DFT results

r2SCAN+rVV10 run on hydroxylated m-ZrO₂(1̄11) at a bridging OH coverage of 4.5 nm⁻², surface O atom (bonded to 3 Zr, and to Si of the adsorbate; 1.1 Å below the adsorbate-free surface's top heavy atom) beside intact adsorbed SiH2(NEt2)2, coverage 0.75 per nm² (remark: a bond of the surface opens) finished: shortest bond length O-Zr = 2.17 Å, longest bond length O-Zr = 2.44 Å, bond length O-Si (to the adsorbate) = 1.71 Å